Simulation summary

LDA predicts that a neutral H interstitial in IrPt3 in Pm-3m (32-atom cell, Ir-rich) (remark: doubtful: it includes the strain energy of another functional's geometry) has a formation energy of 0.2 eV.

HSE06 gives a neutral Ir vacancy in CaMg4Ir in Pmma (24-atom cell, from the pure elements) (remark: doubtful: it includes the strain energy of another functional's geometry) a formation energy of 1.8 eV.